Calculations on Si substituting for Co at the coincidence interface of B20 CoSi(001) with TiN(001) (antisite coverage of 1 per 0.77 nm², lattice matching 4:9 (surface cells), θ = 0°, ε(TiN) = -2.4%, -2.4%) with RPBE (remark: the same calculation in r2SCAN missed its lab check; an idealized interface, with no sites tried inside the TiN; the interface was relaxed in a higher electronic state; the host has moments that may be an artifact) yield a Rice–Wang ΔW_sep per antisite atom, antisite on the CoSi fracture surface (negative = embrittling) of -0.44 eV.